{"compound": "Lu6CdSnO12", "space_group": "P1", "method": "HSE06", "ΔH_f [eV/atom]": -3.1}
{"compound": "Cu1 La2 O5 Y1", "space_group": "Cm", "method": "r²SCAN", "magnetic moment per atom [μB per atom]": 0.0}
{"compound": "Pd1 Te2", "space_group": "Fd-3m", "method": "r²SCAN", "theoretical band gap [eV]": 0.0, "observed": "Pd1 Te2 (C6, P-3m1): band gap = 0 eV (a metal, no gap)"}
{"compound": "Ni1 Se4", "space_group": "I4/mmm", "method": "r2SCAN+rVV10", "mass per unit volume [g cm⁻³]": 5.20, "E_hull (compound itself excluded from the hull) [meV/atom]": 338, "atomization energy per atom [eV/atom]": 3.01, "electronic DOS g(E_F) [per eV per atom]": 0.55}
{"compound": "VO2", "space_group": "Pbcn", "method": "r2SCAN+U", "remark": "not an altermagnet", "spin polarisation of the current along its most favourable direction [%]": 0.00, "largest altermagnetic band splitting [eV]": 0.00, "average altermagnetic spin splitting [eV]": 0.000}
{"compound": "MgGe2O5", "space_group": "P-1", "system": "no spin", "method": "r2SCAN+U", "mass per unit volume [g cm⁻³]": 4.92}
{"compound": "N2 O10 Y2 Zr5", "space_group": "P-1", "method": "r²SCAN", "ΔH_f [eV/atom]": -3.4}
{"compound": "Ga1 In1 Pb2 Te5", "space_group": "Cm", "method": "r2SCAN+rVV10", "ΔH_f [eV/atom]": -0.4}
{"compound": "CoRuBO5", "space_group": "P4/nmm", "method": "r2SCAN+U", "magnetic moment per atom [μB per atom]": 0.0}
{"compound": "Co4 Ga8 Rh1", "space_group": "P4/mmm", "system": "(211) slab", "method": "r²SCAN", "surface energy per unit area [J m⁻²]": 1.5}
{"compound": "Bi1 Hf1 O5 Y1", "space_group": "P2_1/c", "method": "r2SCAN+rVV10", "mass per unit volume [g cm⁻³]": 8.22}
{"compound": "Co1 Mn3 Ni2", "space_group": "C2/m", "system": "(100) slab", "method": "r²SCAN", "surface energy per unit area [J m⁻²]": 1.8}
{"compound": "Mn1 O5 Pb1 Zr1", "space_group": "Pbam", "method": "r2SCAN+U+rVV10", "magnetic moment per atom [μB per atom]": 0.0}
{"compound": "Cu1 Li1 Se4 Sn1 Sr1", "space_group": "I-4", "method": "r2SCAN+rVV10", "mean atomic volume [A^3/atom]": 25}
{"compound": "F1 Ir1 S1", "space_group": "P4_1", "method": "r2SCAN+rVV10", "magnetic moment per atom [μB per atom]": 0.0}
{"compound": "FeRhAl2", "space_group": "P4/mmm", "system": "(101) surface", "method": "r²SCAN", "surface energy per unit area [J m⁻²]": 2.3}